[DFT-r2SCAN] B31 NiSi (remark: doubtful: it includes the strain energy of another functional's geometry): ΔEf = -0.47 eV atom⁻¹; vs expt.: formation enthalpy -20.6 kcal/mol, or -0.447 eV/atom (298 K)
[CHGNet 0.3.0+D3(BJ) (machine-learned potential)] W3MoS8 (P-6m2), uniaxial [1-100] strain of -0.5%: elastic strain energy = 0.178 meV atom⁻¹, tension-positive uniaxial stress = -0.675 GPa
[DFT (LDA)] ZnO, +2% [1-100] uniaxial strain, lateral dimensions fixed: average nearest-neighbour interatomic distance = 1.957 Å, shortest O–neighbor distance in the first coordination shell = 1.957 Å, distance from oxygen to the furthest atom in its first coordination sphere = 1.963 Å
[DFT-PBEsol] LaTiCoAu (Amm2): DOS within ~0.2 eV of EF = 1.015 states/eV per atom, average vF = 2.436 10⁵ m/s